interstitial H in amorphous In-Al-Zn oxide (In:Al:Zn = 3:1:2), Fermi level at the conduction band minimum, against ½H2 / hybrid DFT (HSE06) (remark: a learned potential made the glass; the activation energy is too high, to judge by measurements on In-Ga-Zn oxides) / standard deviation over samples of the lowest formation energy plus long-range migration barrier, charge +1: 0.04 eV